Computed values

a C vacancy near the interface of SiO2 on the polar faces of 4H-SiC (model 3), 3.2 Å into the 4H-SiC from interface 2, the C face, (000-1), of 4H-SiC against SiO2, at a site bonded to 4 Si
functional: HISS
remark: one site in one model; shallow levels aren't counted; includes a wider rearrangement of the stack; the carrier is trapped on other atoms nearby; involves a charge that breaks a bond of the interface's own
stable charge state q at EF = EV (4H-SiC): 2 e
equilibrium defect charge with EF aligned to the bottom of the conduction band of 4H-SiC: -2 e